We ran HSE06 on BaCeMn₂O₆ (P4/mmm) and found that its net magnetic moment μ is 0.80 μB per atom. We ran OFR2 on Sb2GaP2As (I4mm) and found that its cell volume per atom is 21.7 Å^3/atom.